cubic Ag (silver) in Fm-3m, #225, substitutional Au solute on the Ag site at a coherent (111) twin boundary, ΔE = E(site) − E(bulk site) / RPBE on rescaled r2SCAN geometries (VASP) (remark: not checked against measurements) / site energy (0.0 Å from the fault's middle, in hexagonal stacking): 0.002 eV / site energy (2.4 Å from the fault's middle, in cubic stacking): 0.001 eV